## acetic-acid-mediated cleavage of the Si-N bond of Si(OH)3-N(SiH3)2 in water (cluster model of silicon nitride), 3 further explicit waters, etchant at 1 mol/L, associative path
B3LYP-D4/C-PCM results
remark: this method missed its lab check; ωB97M-V's Si-N barriers are far below those from measured etch rates
free-energy increase ΔG at 25 °C between the two states identified by ωB97M-V as setting the barrier: 68.9 kJ/mol